With DFT-r2SCAN, we obtain for an O atom (bonded to 1 In, 1 Ga and 1 Zn; 2.20 Å from the defect) at interstitial H (charge -1; as a hydroxyl; nearest metals Ga at 2.5 Å, Ga at 2.5 Å, Ga at 2.8 Å, Ga at 2.9 Å and In at 3.0 Å) in amorphous InGaZnO4 (a-InGaZnO4) (remark: such values missed their lab check; a learned potential made the glass; metals trap two of the electrons, and in HSE06 such forms are almost never as stable as charge +1; includes a lasting rearrangement of the glass) an oxygen-17 quadrupolar coupling C_Q of 3.02 MHz and a ηQ of 0.84.